[PET-OMAD-S (machine-learned potential)] Mg₄SnSeTe₄ (No. 160): incompressibility = 50 GPa
[PET-OMAD-S (machine-learned potential)] Sr2BN2Cl (R-3m): incompressibility = 49 GPa